Computed values

Within r²SCAN+rVV10, triclinic Am(H2SO4)2(HSO4)2 in P-1 is found to have a net magnetization of 0.26 μB/atom.